DFT results

- Ag4Br3I (space group I-42m): DFT-PBEsol hole effective mass (harmonic mean over directions) 0.438 m₀, G_Hill 4.54 GPa, Young's modulus (Voigt–Reuss–Hill average) 13.06 GPa, C11 38.76 GPa, C12 34.25 GPa, C13 34.19 GPa